{"formula": "As4Ni3PdSr2", "sg": "P-4m2", "case": "Sb atom occupying an As lattice site (SbAs) (site 3 of 3), x_Sb = 12.5%", "xc": "r2SCAN meta-GGA", "cell parameter a [Å]": 4.320, "c lattice constant [Å]": 9.782, "⟨d_NN⟩ (dopant site, 5-fold coordination) [Å]": 2.640, "ΔV/V (per-atom volumes) [%]": 2.501}
{"formula": "Fe3Hf2Mo", "sg": "R-3m", "case": "neutral Fe antisite on the Hf site (FeHf), 24-atom simulation cell, with respect to the elemental phases", "xc": "SevenNet-0 (machine-learned potential)", "remark": "not the ground state", "energy of formation [eV]": 1.63}
{"formula": "GeTaW(10-10) slab", "sg": "P-62m", "case": "18.3 Å slab", "xc": "HSE12", "computed band gap E_g [eV]": 0.00}
{"formula": "Ag2AuSn", "sg": "I-4m2", "xc": "DFT (PBEsol)", "formation energy [eV/atom]": -0.07}
{"formula": "MoRh2Ti3", "sg": "P-3m1", "xc": "DFT (PBEsol)", "compression modulus [GPa]": 209}
{"formula": "Co2Ge2Lu", "sg": "I4/mmm", "xc": "DFT (PBEsol)", "DOS within ~0.4 eV of E_F [states/eV per atom]": 0.654}
{"formula": "Ti3AlC", "sg": "Cmcm", "case": "neutral Al interstitial, 30-atom cell, from the pure elements", "xc": "r2SCAN meta-GGA", "energy of formation [eV]": 2.94}
{"formula": "AlFe5Ti4", "sg": "P4/mmm", "xc": "EAM (force field)", "arithmetic mean of the Voigt and Reuss shear moduli [GPa]": 47.82, "E_VRH [GPa]": 126.6, "elastic tensor component C11 [GPa]": 150.9, "elastic tensor component C12 [GPa]": 105.7, "elastic tensor component C13 [GPa]": 105.5, "elastic tensor component C33 [GPa]": 143.6}